Computed values

We ran PBEsol on MoTa2NbC4 (Pmmm) and found that its D_calc is 11.55 g/cm3, its nearest-neighbor distance averaged over all atoms is 2.201 Å, its a-axis lattice constant is 3.119 Å, its lattice constant b is 4.423 Å, its lattice parameter c is 6.242 Å and its ⟨d_NN⟩ (Mo site, 6-fold coordination) is 2.202 Å.
When AuClCs4I2 (P2/m, no. 10) is calculated with r2SCAN, the D_calc is 4.077 g/cm3, the nearest-neighbor distance averaged over all atoms is 3.657 Å, the a-axis lattice constant is 9.134 Å, the lattice constant b is 5.264 Å, the lattice parameter c is 9.141 Å and the lattice angle β of the conventional cell is 109.4 deg.
We ran PBEsol on As2Mg2Y (P-3m1, no. 164) and found that its D_calc is 4.374 g/cm3, its nearest-neighbor distance averaged over all atoms is 2.680 Å, its a-axis lattice constant is 4.294 Å, its lattice parameter c is 6.833 Å and its ⟨d_NN⟩ (Y site, 6-fold coordination) is 2.982 Å.
When AgCsF5K (Pmmm, no. 47) is calculated with r2SCAN, the D_calc is 3.874 g/cm3, the nearest-neighbor distance averaged over all atoms is 2.280 Å, the a-axis lattice constant is 4.362 Å, the lattice constant b is 5.754 Å, the lattice parameter c is 6.401 Å and the average bond length from Cs to its 10 closest atoms is 3.178 Å.
When PdSiV (P6_3/mmc, no. 194) is calculated with r2SCAN, the D_calc is 7.256 g/cm3, the nearest-neighbor distance averaged over all atoms is 2.542 Å, the a-axis lattice constant is 4.207 Å, the lattice parameter c is 5.538 Å and the ⟨d_NN⟩ (Pd site, 7-fold coordination) is 2.631 Å.
We ran HSE06 on CsAlC2S2O4 (P-1) and found that its D_calc is 2.897 g/cm3, its nearest-neighbor distance averaged over all atoms is 1.636 Å, its a-axis lattice constant is 4.716 Å, its lattice constant b is 5.215 Å, its lattice parameter c is 8.218 Å and its average O nearest-neighbor distance is 1.263 Å.
When CNb4PSb2 (P-3m1, no. 164) is calculated with r2SCAN, the D_calc is 7.830 g/cm3, the nearest-neighbor distance averaged over all atoms is 2.482 Å, the a-axis lattice constant is 3.518 Å, the lattice parameter c is 13.02 Å and the ⟨d_NN⟩ (Nb site, 3-fold coordination) is 2.345 Å.
In experiments on GeO4Zn2 (R-3), the density is 4.823 g/cm³. When GeO4Zn2 (Cmmm, no. 65) is calculated with HSE06, the D_calc is 6.056 g/cm3, the nearest-neighbor distance averaged over all atoms is 1.887 Å, the a-axis lattice constant is 5.472 Å, the lattice constant b is 8.791 Å, the lattice parameter c is 3.048 Å and the ⟨d_NN⟩ (Ge site, 6-fold coordination) is 1.935 Å.
When BaS3Ti (P4mm, no. 99) is calculated with r2SCAN, the D_calc is 4.126 g/cm3, the nearest-neighbor distance averaged over all atoms is 2.539 Å, the a-axis lattice constant is 4.799 Å, the lattice parameter c is 4.916 Å and the avg. 1NN shell distance (S site) is 2.380 Å.
When Ba4Au (Pm-3m) is calculated with r2SCAN, the D_calc is 4.374 g/cm3, the nearest-neighbor distance averaged over all atoms is 3.556 Å, the a-axis lattice constant is 6.568 Å and the ⟨d_NN⟩ (Au site, 6-fold coordination) is 3.284 Å.
When AgCuGeSeTe2 (P2_1, no. 4) is calculated with r2SCAN, the D_calc is 5.901 g/cm3, the nearest-neighbor distance averaged over all atoms is 2.511 Å, the a-axis lattice constant is 7.304 Å, the lattice constant b is 6.938 Å, the lattice parameter c is 7.380 Å and the lattice angle β of the conventional cell is 119.5 deg.
We ran r2SCAN on AlCo4GaSn2 (Pmmm, no. 47) and found that its D_calc is 8.855 g/cm3, its nearest-neighbor distance averaged over all atoms is 2.584 Å, its a-axis lattice constant is 3.025 Å, its lattice constant b is 4.202 Å, its lattice parameter c is 8.406 Å and its average bond length from Al to its 8 closest atoms is 2.590 Å.